ordered W0.75Mo0.25O3 (space group Pmm2) (biaxially strained by -0.5% in the (010) plane) was studied in SevenNet-l3i5 (machine-learned potential), where its elastic strain energy equals 0.516 meV atom⁻¹ and its average in-plane stress (tensile positive) equals -1.157 GPa.

Within CHGNet 0.3.0 (machine-learned potential), Ti2VTe4 (space group P-1) (+1.6% biaxial strain in the (001) plane) is found to have an elastic strain energy of 1.318 meV atom⁻¹ and an average in-plane stress (tensile positive) of 0.540 GPa.